DFT results

HSE06-D3//r2SCAN+rVV10 gives adsorbed Si5H12 on alpha-cristobalite SiO2(101), 4.9 single SiOH/nm² (coverage 0.61 per nm², intact) (remark: the same calculation in r2SCAN+rVV10 missed its lab check) an Ead (negative values indicate attraction to the surface) of -0.70 eV.